α-Al₂O₃ in R3̄c, Pd_Al, charge -2, spin 1/2, about C1 symmetry, nucleus: O with 3 Al at 1.77 to 1.88 Å and 1 Pd at 2.43 Å, 2.43 Å from the atom with the most spin by r2SCAN on HSE06 geometries => quadrupole coupling eQVzz/h of ¹⁷O 3.10 MHz, net spin on the atom (in its Voronoi cell) 0.008 electrons
m-HfO₂, (Si_Hf–W_Hf) defect complex, charge -1, spin 1/2, about C1 symmetry, nucleus: O with 1 Si at 1.68 Å and 2 Hf at 2.10 to 2.18 Å, 3.75 Å from the atom with the most spin by r2SCAN on HSE06 geometries (remark: may be spin-contaminated) => quadrupole coupling eQVzz/h of ¹⁷O -2.79 MHz, net spin on the atom (in its Voronoi cell) -0.048 electrons